{"formula": "ordered IrAl0.25Ga0.75", "sg": "Im-3m, cubic", "xc": "PET-OMAD-S (machine-learned potential)", "vt (polycrystal) [km/s]": 2.284, "Debye temperature ΘD from the average sound velocity [K]": 319.5}
{"formula": "ordered GaAs0.75P0.25", "sg": "P-43m, cubic", "xc": "DFT-LDA", "vt (polycrystal) [km/s]": 3.068, "Debye temperature ΘD from the average sound velocity [K]": 364.0}
{"formula": "Ge3Mo8Si3TaV", "sg": "C2, monoclinic", "xc": "PET-OMat-S (machine-learned potential)", "vt (polycrystal) [km/s]": 3.461, "Debye temperature ΘD from the average sound velocity [K]": 467.7}
{"formula": "BiCa6N2Sb", "sg": "Fm-3m, cubic", "xc": "PET-OMAD-S+D3(BJ) (machine-learned potential)", "vt (polycrystal) [km/s]": 3.563, "Debye temperature ΘD from the average sound velocity [K]": 419.7}
{"formula": "AlGaNP", "sg": "Pmc21, orthorhombic", "xc": "DFT (PBEsol)", "vt (polycrystal) [km/s]": 4.128, "Debye temperature ΘD from the average sound velocity [K]": 554.8}
{"formula": "Al2CdO3S", "sg": "R-3m, rhombohedral", "xc": "MACE-MPA-0 (machine-learned potential)", "vt (polycrystal) [km/s]": 3.101, "Debye temperature ΘD from the average sound velocity [K]": 447.5}
{"formula": "N4Si2Sn", "sg": "Pm, monoclinic", "xc": "PET-MAD-S 1.6 (machine-learned potential)", "vt (polycrystal) [km/s]": 4.198, "Debye temperature ΘD from the average sound velocity [K]": 606.9}
{"formula": "LaO14ScSi4Y2", "sg": "C2, monoclinic", "xc": "MACE-MPA-0 (machine-learned potential)", "vt (polycrystal) [km/s]": 3.510, "Debye temperature ΘD from the average sound velocity [K]": 493.8}
{"formula": "ordered Na0.5Li2.5Sb", "sg": "P3m1, trigonal", "xc": "MACE-MPA-0+D3(BJ) (machine-learned potential)", "vt (polycrystal) [km/s]": 2.746, "Debye temperature ΘD from the average sound velocity [K]": 334.0}
{"formula": "In2Al2As3Sb", "sg": "Amm2", "xc": "DFT (PBEsol)", "vt (polycrystal) [km/s]": 2.462, "Debye temperature ΘD from the average sound velocity [K]": 272.6}
{"formula": "Ba4O12PbZr3", "sg": "Im-3m, cubic", "xc": "SevenNet-0 (machine-learned potential)", "vt (polycrystal) [km/s]": 3.461, "Debye temperature ΘD from the average sound velocity [K]": 458.2}
{"formula": "Ag2I3Rb", "sg": "Cmcm, orthorhombic", "xc": "DFT (PBEsol)", "vt (polycrystal) [km/s]": 1.082, "Debye temperature ΘD from the average sound velocity [K]": 107.8}
{"formula": "GeO8Si2Sn", "sg": "C2, monoclinic", "xc": "SevenNet-0 (machine-learned potential)", "vt (polycrystal) [km/s]": 2.736, "Debye temperature ΘD from the average sound velocity [K]": 349.1}
{"formula": "TeSeO6", "sg": "P21/c", "xc": "MACE-MPA-0+D3(BJ) (machine-learned potential)", "vt (polycrystal) [km/s]": 3.929, "Debye temperature ΘD from the average sound velocity [K]": 578.5}
{"formula": "HfScB4", "sg": "Immm", "xc": "SevenNet-0 (machine-learned potential)", "vt (polycrystal) [km/s]": 3.510, "Debye temperature ΘD from the average sound velocity [K]": 541.7}
{"formula": "Ga2Li2S3Se", "sg": "Cm, monoclinic", "xc": "PET-OMAD-S (machine-learned potential)", "vt (polycrystal) [km/s]": 2.253, "Debye temperature ΘD from the average sound velocity [K]": 275.0}
{"formula": "Al2CdHg3Pd2", "sg": "Pm, monoclinic", "xc": "MACE-MPA-0 (machine-learned potential)", "vt (polycrystal) [km/s]": 1.097, "Debye temperature ΘD from the average sound velocity [K]": 136.1}
{"formula": "Si3Ge5", "sg": "P-43m", "xc": "r2SCAN meta-GGA", "vt (polycrystal) [km/s]": 3.792, "Debye temperature ΘD from the average sound velocity [K]": 446.9}
{"formula": "AlGaIn2S3Se3", "sg": "P1, triclinic", "xc": "PET-OMat-S (machine-learned potential)", "vt (polycrystal) [km/s]": 2.011, "Debye temperature ΘD from the average sound velocity [K]": 239.1}
{"formula": "ordered Ta0.25Nb0.75P", "sg": "C2, monoclinic", "xc": "DFT (PBE)", "vt (polycrystal) [km/s]": 3.921, "Debye temperature ΘD from the average sound velocity [K]": 514.6}
{"formula": "CaY2TeSe3", "sg": "Pm", "xc": "PET-OMat-S (machine-learned potential)", "vt (polycrystal) [km/s]": 2.330, "Debye temperature ΘD from the average sound velocity [K]": 246.2}
{"formula": "In2N6Sc3Y", "sg": "Pmmm, orthorhombic", "xc": "MACE-MPA-0 (machine-learned potential)", "vt (polycrystal) [km/s]": 4.448, "Debye temperature ΘD from the average sound velocity [K]": 631.1}
{"formula": "CdHg4STe4", "sg": "Cm, monoclinic", "xc": "Stillinger-Weber (force field)", "vt (polycrystal) [km/s]": 1.454, "Debye temperature ΘD from the average sound velocity [K]": 153.6}
{"formula": "La2S3Y", "sg": "Immm, orthorhombic", "xc": "PET-OMAD-S (machine-learned potential)", "vt (polycrystal) [km/s]": 2.373, "Debye temperature ΘD from the average sound velocity [K]": 279.1}
{"formula": "Al3BP4", "sg": "P-43m, cubic", "xc": "SevenNet-l3i5 (machine-learned potential)", "vt (polycrystal) [km/s]": 4.371, "Debye temperature ΘD from the average sound velocity [K]": 557.9}
{"formula": "ordered CsBr0.5Cl0.5", "sg": "Fm-3m, cubic", "xc": "PET-OMAD-S (machine-learned potential)", "vt (polycrystal) [km/s]": 1.417, "Debye temperature ΘD from the average sound velocity [K]": 142.3}
{"formula": "GeO8Ru2Ti", "sg": "Immm, orthorhombic", "xc": "SevenNet-0 (machine-learned potential)", "vt (polycrystal) [km/s]": 3.415, "Debye temperature ΘD from the average sound velocity [K]": 520.4}
{"formula": "CdMgO4Zn2", "sg": "Pm, monoclinic", "xc": "MACE-MPA-0 (machine-learned potential)", "vt (polycrystal) [km/s]": 2.495, "Debye temperature ΘD from the average sound velocity [K]": 352.4}
{"formula": "Cd4SSe2Te2Zn", "sg": "Cm, monoclinic", "xc": "PET-OMat-S (machine-learned potential)", "vt (polycrystal) [km/s]": 1.768, "Debye temperature ΘD from the average sound velocity [K]": 189.8}
{"formula": "Th3Y", "sg": "Pm-3m, cubic", "xc": "PET-MAD-S 1.6 (machine-learned potential)", "vt (polycrystal) [km/s]": 1.509, "Debye temperature ΘD from the average sound velocity [K]": 157.6}
{"formula": "Ag4OS7Si2Zn2", "sg": "P1, triclinic", "xc": "MACE-MPA-0+D3(BJ) (machine-learned potential)", "vt (polycrystal) [km/s]": 1.798, "Debye temperature ΘD from the average sound velocity [K]": 224.7}
{"formula": "Sc4FeCo3Rh4", "sg": "P2/m", "xc": "PET-OMat-S (machine-learned potential)", "vt (polycrystal) [km/s]": 2.668, "Debye temperature ΘD from the average sound velocity [K]": 358.9}